- In_Si in CoSi₂(111) (Si termination, depth 1.5 Å): RPBE on rescaled rev-vdW-DF2 geometries (remark: the same calculation in rev-vdW-DF2 missed its lab check on pure metals; the thin clean slab is slightly more stable with its upper planes slid; metastable, as the impurity lies lower away from the site) In-on-Si defect formation energy E_f (chemical potentials: gas-phase InH₃ − 3/2 H₂ for In, elemental solid for Si) 0.55 eV, segregation energy E_seg with respect to the same type of site at a depth of 6.1 Å (negative if this site is favoured) 0.21 eV
- As substituting for one Mo atom at a depth of 3.1 Å in Si-terminated tetragonal MoSi₂(112), structural relaxation displaces arsenic from the site: BEEF-vdW on rescaled rev-vdW-DF2 geometries (remark: the same calculation in rev-vdW-DF2 missed its lab check on pure metals) As-on-Mo defect formation energy E_f (chemical potentials: gas-phase AsH₃ − 3/2 H₂ for As, elemental solid for Mo) 3.46 eV, segregation energy E_seg with respect to the same type of site at a depth of 5.0 Å (negative if this site is favoured) -0.77 eV